formula  system  functional  remark  quadrupole coupling C_Q of ⁷¹Ga [MHz]
non-crystalline InGaZnO4  Ga atom (bonded to 4 O; 3.31 Å from the defect) at interstitial H (charge +1; as a hydroxyl; nearest metals In at 2.6 Å, In at 2.6 Å, In at 2.8 Å, Ga at 3.3 Å and In at 3.3 Å)  HSE06 on r2SCAN geometries  such values missed their lab check; a learned potential made the glass  -12.6